Relaxed structures from a DFT study of Ir on Si's site at the perfect screw dislocation in Si (Fd-3m)

They can include metastable forms and reference structures, such as a clean host or a free molecule. Learned potentials proposed many of the starting structures, and made any amorphous part.

The defect in the dipole's cell (IrSi575, charge -1), relaxed in r2SCAN:
576
Lattice="20.3435 -18.8596 1.9249 19.8426 18.8596 -1.9245 0 0 15.3992" pbc="T T T"
Si 28.892 9.809 -0.954
Si 13.277 8.985 -0.709
Si 26.658 9.062 -0.736
Si 13.277 6.625 -0.636
Si 15.501 9.778 -0.557
Si 24.41 13.008 -0.573
Si 17.764 5.877 -0.462
Si 24.444 5.918 -0.53
Si 19.972 9.04 -0.493
Si 22.195 9.843 -0.533
Si 15.496 12.136 -0.527
Si 22.187 12.202 -0.483
Si 19.983 6.683 -0.449
Si 17.717 12.936 -0.447
Si 17.794 3.523 -0.321
Si 17.695 15.291 -0.317
Si 19.907 16.104 -0.29
Si 13.573 -0.453 0.048
Si 15.738 0.365 -0.03
Si 39.051 0.384 0.01
Si 19.844 18.456 -0.043
Si 5.593 0.441 0.082
Si 24.652 -3.505 0.392
Si 13.505 -2.812 0.359
Si 28.793 0.54 0.383
Si 5.485 2.785 0.358
Si 34.527 3.478 0.396
Si 26.874 -2.697 0.527
Si 32.315 2.658 0.529
Si 11.32 -3.703 0.643
Si 7.718 3.51 0.607
Si 11.307 -6.023 0.719
Si 7.711 5.885 0.7
Si 29.148 -6.662 0.829
Si 30.013 6.668 0.852
Si 30.021 9.026 0.925
Si 9.055 -6.69 1.044
Si 9.926 6.655 1.045
Si 9.926 9.019 0.962
Si 31.361 -5.879 1.162
Si 31.351 -3.504 1.227
Si 27.76 6.009 1.179
Si 12.16 9.768 1.179
Si 25.547 9.846 1.237
Si 12.206 2.68 1.348
Si 27.748 3.692 1.253
Si 14.408 5.852 1.338
Si 25.544 12.211 1.3
Si 6.761 -2.665 1.38
Si 16.633 6.647 1.438
Si 23.327 6.703 1.406
Si 16.623 9.004 1.386
Si 23.319 9.061 1.374
Si 18.845 9.807 1.432
Si 14.378 12.915 1.389
Si 4.542 -3.488 1.502
Si 33.583 -2.794 1.528
Si 25.568 2.793 1.54
Si 14.427 3.492 1.489
Si 21.106 5.902 1.483
Si 18.834 12.163 1.474
Si 21.053 12.967 1.466
Si 10.288 -0.549 1.605
Si 18.918 2.736 1.638
Si 21.131 3.545 1.616
Si 21.024 15.321 1.607
Si 33.506 -0.449 1.843
Si 23.339 -0.381 1.927
Si 2.192 0.414 1.909
Si 12.409 0.355 1.883
Si 18.992 0.385 1.903
Si 25.504 0.433 1.857
Si 35.719 0.359 1.927
Si 16.785 -0.431 1.954
Si 6.672 -0.34 2.03
Si 19.153 -16.124 2.181
Si 21.364 -15.308 2.202
Si 21.282 -3.54 2.207
Si 16.833 -2.784 2.184
Si 21.346 -12.952 2.332
Si 19.09 -6.7 2.337
Si 21.308 -5.894 2.346
Si 14.621 -3.59 2.289
Si 23.493 -2.724 2.25
Si 35.659 2.704 2.269
Si 4.359 3.573 2.284
Si 16.883 -12.218 2.375
Si 23.565 -12.149 2.406
Si 16.877 -9.861 2.424
Si 23.566 -9.79 2.438
Si 19.098 -9.057 2.38
Si 14.632 -5.945 2.419
Si 14.662 -13.022 2.468
Si 25.792 -6.626 2.509
Si 10.155 -2.774 2.512
Si 12.413 -9.094 2.624
Si 25.786 -8.982 2.573
Si 12.417 -6.745 2.631
Si 28.043 -3.489 2.569
Si 31.156 3.487 2.566
Si 28.029 -5.857 2.693
Si 8.813 2.867 2.654
Si 31.151 5.85 2.703
Si 8.709 0.561 2.931
Si 28.782 0.581 2.857
Si 28.893 9.829 2.904
Si 7.935 -5.869 3.036
Si 11.059 5.85 3.038
Si 32.506 -6.741 3.087
Si 28.904 2.887 3.098
Si 26.66 9.081 3.147
Si 7.947 -3.499 3.155
Si 30.257 -2.762 3.181
Si 11.062 3.484 3.18
Si 13.284 6.637 3.225
Si 26.657 6.728 3.159
Si 13.276 8.999 3.156
Si 24.439 5.931 3.333
Si 15.503 9.782 3.296
Si 22.193 9.835 3.315
Si 15.493 12.139 3.328
Si 24.409 12.995 3.266
Si 34.71 -3.589 3.442
Si 17.758 5.87 3.387
Si 19.98 6.675 3.398
Si 19.97 9.032 3.355
Si 22.186 12.193 3.364
Si 17.713 12.941 3.408
Si 3.391 -2.72 3.485
Si 15.567 2.702 3.474
Si 17.785 3.513 3.527
Si 24.454 3.576 3.46
Si 17.688 15.298 3.543
Si 36.923 -2.786 3.552
Si 22.244 2.767 3.566
Si 19.9 16.106 3.568
Si 26.758 -0.334 3.742
Si 3.234 -0.379 3.826
Si 36.883 -0.433 3.799
Si 15.615 0.359 3.832
Si 22.286 0.417 3.835
Si 39.085 0.382 3.845
Si 19.821 18.455 3.845
Si 13.388 -0.458 3.932
Si 20.1 -0.402 3.86
Si 5.401 0.434 3.902
Si 32.509 0.359 3.871
Si 22.491 -16.095 4.101
Si 18.032 -15.345 4.143
Si 17.952 -3.57 4.125
Si 20.162 -2.755 4.101
Si 30.39 -0.549 4.117
Si 24.638 -3.487 4.236
Si 13.493 -2.803 4.209
Si 5.47 2.793 4.21
Si 18.008 -12.989 4.278
Si 24.687 -12.932 4.334
Si 20.227 -12.181 4.268
Si 20.221 -9.823 4.307
Si 22.443 -9.018 4.348
Si 15.756 -6.727 4.332
Si 22.439 -6.659 4.296
Si 17.973 -5.925 4.256
Si 26.857 -2.667 4.35
Si 34.522 3.486 4.255
Si 13.539 -12.242 4.438
Si 15.758 -9.084 4.365
Si 24.661 -5.85 4.389
Si 32.301 2.682 4.398
Si 26.909 -12.15 4.503
Si 13.539 -9.889 4.503
Si 26.911 -9.795 4.514
Si 11.261 -3.526 4.459
Si 7.656 3.684 4.493
Si 11.267 -5.902 4.556
Si 7.668 6.003 4.566
Si 29.146 -6.684 4.681
Si 30.02 6.654 4.694
Si 29.139 -9.042 4.757
Si 9.928 9.025 4.814
Si 30.02 9.016 4.769
Si 9.051 -6.668 4.904
Si 9.921 6.667 4.89
Si 31.399 -6.017 4.997
Si 31.41 -3.698 5.048
Si 27.797 5.903 5.036
Si 27.805 3.538 5.124
Si 12.157 9.779 5.056
Si 25.531 9.873 5.094
Si 6.772 -2.698 5.2
Si 12.216 2.65 5.227
Si 14.408 5.837 5.192
Si 16.625 9.001 5.237
Si 23.313 9.064 5.228
Si 25.53 12.226 5.158
Si 14.376 12.916 5.249
Si 4.55 -3.506 5.339
Si 14.435 3.473 5.346
Si 21.1 5.905 5.336
Si 16.633 6.642 5.289
Si 23.318 6.706 5.264
Si 18.849 9.805 5.281
Si 18.841 12.163 5.322
Si 21.062 12.97 5.314
Si 33.594 -2.812 5.372
Si 25.581 2.787 5.385
Si 8.69 0.532 5.453
Si 18.913 2.737 5.489
Si 21.125 3.55 5.47
Si 21.037 15.327 5.452
Si 33.655 -0.456 5.712
Si 6.571 -0.373 5.734
Si 18.984 0.385 5.743
Si 25.668 0.44 5.674
Si 16.79 -0.431 5.764
Si 23.452 -0.372 5.766
Si 2.187 0.411 5.815
Si 35.821 0.355 5.779
Si 12.305 0.324 5.877
Si 19.164 -16.127 6.029
Si 16.829 -2.783 6.027
Si 21.375 -15.316 6.05
Si 14.618 -3.593 6.136
Si 21.287 -3.531 6.059
Si 23.501 -2.717 6.105
Si 35.672 2.697 6.113
Si 4.354 3.571 6.142
Si 21.353 -12.96 6.181
Si 16.883 -12.213 6.228
Si 19.099 -9.052 6.233
Si 19.093 -6.695 6.191
Si 21.312 -5.888 6.198
Si 14.662 -13.016 6.327
Si 23.571 -12.157 6.257
Si 16.878 -9.856 6.277
Si 23.565 -9.8 6.287
Si 14.633 -5.948 6.262
Si 12.408 -9.089 6.447
Si 25.791 -9.018 6.417
Si 12.41 -6.732 6.434
Si 25.785 -6.656 6.351
Si 28.003 -3.504 6.384
Si 8.822 2.755 6.361
Si 31.129 3.478 6.438
Si 28.008 -5.87 6.534
Si 10.165 -2.883 6.505
Si 30.366 -0.589 6.606
Si 31.137 5.847 6.558
Si 28.892 9.814 6.749
Si 10.269 -0.577 6.781
Si 7.918 -5.863 6.897
Si 30.254 -2.894 6.883
Si 11.042 5.849 6.883
Si 32.498 -6.728 6.987
Si 7.917 -3.498 7.035
Si 28.913 2.764 7.043
Si 11.03 3.481 7.003
Si 26.657 6.725 6.971
Si 13.279 8.977 7.006
Si 26.657 9.073 6.974
Si 13.278 6.619 7.072
Si 15.502 9.777 7.145
Si 24.411 13.008 7.13
Si 17.764 5.877 7.24
Si 24.444 5.922 7.178
Si 19.973 9.039 7.209
Si 22.195 9.843 7.169
Si 15.498 12.135 7.178
Si 22.188 12.202 7.219
Si 34.698 -3.59 7.304
Si 3.413 -2.722 7.327
Si 15.584 2.708 7.334
Si 24.464 3.565 7.312
Si 19.984 6.682 7.254
Si 17.718 12.935 7.255
Si 36.908 -2.784 7.414
Si 22.25 2.765 7.412
Si 17.795 3.523 7.383
Si 17.696 15.29 7.387
Si 19.908 16.104 7.41
Si 32.378 0.298 7.587
Si 3.369 -0.378 7.684
Si 20.106 -0.4 7.702
Si 26.668 -0.375 7.7
Si 36.835 -0.437 7.71
Si 15.739 0.365 7.675
Si 22.322 0.414 7.665
Si 39.034 0.379 7.724
Si 19.842 18.456 7.662
Si 13.574 -0.452 7.75
Si 5.594 0.44 7.783
Si 28.79 0.535 7.89
Si 22.484 -16.094 7.966
Si 18.038 -15.343 7.988
Si 17.949 -3.563 7.974
Si 20.162 -2.753 7.952
Si 18.012 -12.989 8.126
Si 20.229 -12.182 8.114
Si 22.437 -6.666 8.146
Si 17.968 -5.92 8.106
Si 24.638 -3.508 8.082
Si 13.507 -2.811 8.06
Si 5.486 2.785 8.059
Si 34.517 3.46 8.094
Si 24.687 -12.933 8.195
Si 20.222 -9.827 8.156
Si 15.753 -9.083 8.217
Si 22.442 -9.022 8.196
Si 15.749 -6.725 8.184
Si 24.658 -5.866 8.235
Si 26.854 -2.705 8.216
Si 32.3 2.632 8.218
Si 13.526 -12.232 8.291
Si 11.321 -3.702 8.345
Si 7.718 3.511 8.307
Si 26.902 -12.131 8.402
Si 13.525 -9.868 8.351
Si 26.905 -9.782 8.392
Si 11.308 -6.021 8.42
Si 7.711 5.886 8.401
Si 29.138 -6.676 8.526
Si 29.141 -9.037 8.608
Si 30.022 6.664 8.552
Si 30.024 9.024 8.625
Si 9.056 -6.687 8.746
Si 9.925 6.658 8.745
Si 9.924 9.023 8.664
Si 31.352 -5.905 8.86
Si 31.329 -3.538 8.925
Si 27.776 3.666 8.943
Si 27.775 5.989 8.876
Si 12.155 9.781 8.886
Si 25.548 9.848 8.946
Si 12.205 2.68 9.049
Si 14.408 5.85 9.043
Si 25.545 12.213 9.005
Si 6.763 -2.665 9.08
Si 16.632 6.648 9.139
Si 23.328 6.705 9.111
Si 16.624 9.005 9.088
Si 23.32 9.062 9.077
Si 18.846 9.807 9.132
Si 14.374 12.924 9.088
Si 4.543 -3.488 9.203
Si 33.559 -2.802 9.222
Si 25.592 2.786 9.242
Si 14.426 3.491 9.192
Si 21.108 5.902 9.186
Si 18.835 12.163 9.175
Si 21.054 12.968 9.166
Si 10.287 -0.549 9.304
Si 18.922 2.735 9.342
Si 21.135 3.545 9.322
Si 21.025 15.322 9.306
Si 33.375 -0.473 9.59
Si 23.41 -0.374 9.649
Si 35.629 0.338 9.643
Si 2.191 0.415 9.61
Si 12.407 0.355 9.583
Si 18.997 0.385 9.611
Si 25.604 0.43 9.595
Si 16.789 -0.431 9.658
Si 6.676 -0.34 9.729
Si 19.147 -16.128 9.888
Si 21.36 -15.311 9.905
Si 21.291 -3.536 9.909
Si 16.836 -2.784 9.887
Si 21.342 -12.956 10.034
Si 19.092 -6.701 10.038
Si 21.311 -5.893 10.048
Si 14.623 -3.59 9.991
Si 23.506 -2.724 9.956
Si 35.632 2.684 9.977
Si 4.36 3.576 9.985
Si 16.878 -12.226 10.075
Si 23.561 -12.152 10.108
Si 16.875 -9.866 10.124
Si 23.563 -9.795 10.138
Si 19.096 -9.059 10.081
Si 14.633 -5.945 10.121
Si 14.655 -13.034 10.166
Si 25.786 -6.633 10.207
Si 28.039 -3.503 10.231
Si 10.155 -2.773 10.212
Si 12.415 -9.094 10.325
Si 25.781 -8.986 10.272
Si 12.418 -6.745 10.331
Si 31.167 3.468 10.271
Si 28.019 -5.865 10.386
Si 28.992 0.5 10.372
Si 8.813 2.869 10.354
Si 31.157 5.835 10.401
Si 8.71 0.562 10.631
Si 28.895 9.823 10.604
Si 7.935 -5.868 10.738
Si 11.058 5.854 10.739
Si 32.496 -6.723 10.797
Si 30.21 -2.613 10.765
Si 28.935 2.81 10.768
Si 26.666 9.063 10.847
Si 7.947 -3.498 10.856
Si 11.062 3.487 10.88
Si 13.282 6.644 10.926
Si 26.671 6.703 10.861
Si 13.273 9.008 10.857
Si 24.446 5.925 11.032
Si 15.501 9.787 10.995
Si 22.192 9.837 11.015
Si 15.491 12.144 11.025
Si 24.408 12.998 10.967
Si 34.699 -3.58 11.143
Si 17.758 5.87 11.087
Si 19.979 6.676 11.099
Si 19.97 9.033 11.055
Si 22.186 12.195 11.065
Si 17.712 12.943 11.106
Si 36.915 -2.784 11.25
Si 3.392 -2.718 11.185
Si 15.567 2.7 11.174
Si 17.784 3.513 11.227
Si 24.47 3.569 11.161
Si 17.686 15.299 11.239
Si 22.258 2.763 11.267
Si 19.899 16.107 11.265
Si 3.239 -0.378 11.523
Si 26.924 -0.367 11.489
Si 36.855 -0.432 11.493
Si 15.61 0.357 11.53
Si 22.316 0.413 11.54
Si 39.066 0.382 11.539
Si 19.825 18.458 11.532
Si 13.384 -0.459 11.631
Si 20.12 -0.403 11.561
Si 32.225 0.223 11.647
Si 5.405 0.437 11.6
Si 22.492 -16.094 11.803
Si 18.011 -15.359 11.845
Si 17.957 -3.57 11.826
Si 20.17 -2.756 11.804
Si 24.652 -3.495 11.937
Si 13.492 -2.804 11.908
Si 5.473 2.796 11.91
Si 17.997 -13 11.98
Si 24.689 -12.929 12.034
Si 20.218 -12.188 11.969
Si 20.217 -9.829 12.008
Si 22.44 -9.022 12.049
Si 15.757 -6.73 12.033
Si 22.44 -6.663 11.997
Si 17.975 -5.926 11.956
Si 26.881 -2.7 12.049
Ir 30.12 -0.633 11.966
Si 34.473 3.44 11.957
Si 13.539 -12.249 12.138
Si 15.757 -9.087 12.066
Si 24.662 -5.855 12.091
Si 32.241 2.599 12.119
Si 26.912 -12.143 12.203
Si 13.54 -9.895 12.204
Si 26.915 -9.787 12.214
Si 11.26 -3.528 12.159
Si 7.658 3.688 12.193
Si 11.267 -5.903 12.256
Si 7.671 6.008 12.266
Si 29.149 -6.662 12.377
Si 30.023 6.638 12.393
Si 29.143 -9.024 12.457
Si 9.929 9.038 12.511
Si 30.02 9.004 12.467
Si 9.051 -6.672 12.604
Si 9.923 6.677 12.589
Si 31.381 -5.918 12.676
Si 31.377 -3.559 12.694
Si 27.814 5.85 12.73
Si 12.151 9.813 12.745
Si 27.836 3.466 12.826
Si 25.533 9.868 12.789
Si 6.771 -2.696 12.9
Si 12.215 2.65 12.925
Si 14.408 5.837 12.888
Si 16.624 9.003 12.934
Si 23.314 9.063 12.926
Si 25.531 12.223 12.855
Si 14.374 12.926 12.944
Si 4.55 -3.504 13.04
Si 14.434 3.473 13.044
Si 21.1 5.905 13.033
Si 16.631 6.644 12.988
Si 23.32 6.705 12.959
Si 18.848 9.807 12.979
Si 18.839 12.164 13.019
Si 21.061 12.971 13.013
Si 33.586 -2.789 13.072
Si 25.597 2.769 13.083
Si 8.691 0.533 13.153
Si 18.913 2.736 13.185
Si 21.126 3.549 13.164
Si 21.036 15.328 13.15
Si 6.571 -0.372 13.433
Si 33.618 -0.431 13.408
Si 18.979 0.383 13.43
Si 25.733 0.425 13.37
Si 16.786 -0.434 13.457
Si 23.495 -0.378 13.465
Si 2.19 0.414 13.507
Si 35.796 0.362 13.468
Si 12.303 0.325 13.576
Si 19.158 -16.128 13.728
Si 21.371 -15.316 13.748
Si 16.828 -2.785 13.725
Si 14.617 -3.596 13.834
Si 21.297 -3.533 13.761
Si 23.516 -2.722 13.808
Si 35.665 2.7 13.809
Si 4.356 3.574 13.84
Si 21.352 -12.96 13.88
Si 16.865 -12.232 13.929
Si 19.093 -9.059 13.933
Si 19.092 -6.7 13.891
Si 21.313 -5.891 13.899
Si 14.64 -13.05 14.028
Si 23.572 -12.154 13.956
Si 16.87 -9.87 13.976
Si 23.568 -9.797 13.987
Si 14.631 -5.951 13.96
Si 12.407 -9.095 14.146
Si 25.795 -9.01 14.117
Si 12.408 -6.737 14.132
Si 25.795 -6.647 14.054
Si 28.032 -3.486 14.094
Si 8.823 2.757 14.06
Si 28.02 -5.853 14.238
Si 10.164 -2.883 14.205
Si 31.111 3.465 14.151
Si 31.13 5.835 14.265
Si 30.377 -0.446 14.419
Si 10.268 -0.577 14.481
Si 7.918 -5.864 14.595
Si 30.266 -2.778 14.587
Si 11.042 5.851 14.579
Si 32.485 -6.681 14.663
Si 7.916 -3.498 14.734
Si 11.031 3.482 14.702
Si 26.661 6.711 14.653
Si 28.909 2.739 14.805
Si 34.696 -3.582 14.993
Si 3.411 -2.72 15.026
Si 15.583 2.707 15.031
Si 24.461 3.562 14.999
Si 36.909 -2.781 15.109
Si 22.246 2.762 15.104
Si 32.412 0.331 15.336
Si 22.303 0.408 15.335
Si 3.368 -0.377 15.381
Si 20.093 -0.404 15.385
Si 26.685 -0.369 15.434
Si 36.859 -0.431 15.379
Si 20.159 -2.755 15.647
Si 22.486 -16.092 15.662
Si 18.032 -15.342 15.685
Si 17.946 -3.566 15.671
Si 18.01 -12.989 15.824
Si 20.228 -12.182 15.812
Si 22.44 -6.664 15.846
Si 17.965 -5.923 15.804
Si 24.69 -12.929 15.893
Si 20.223 -9.826 15.855
Si 15.749 -9.087 15.916
Si 22.444 -9.021 15.895
Si 15.746 -6.729 15.883
Si 24.662 -5.862 15.936
Si 13.518 -12.241 15.992
Si 13.522 -9.875 16.05
Si 26.905 -12.126 16.101
Si 26.911 -9.775 16.092
Si 29.146 -9.027 16.31
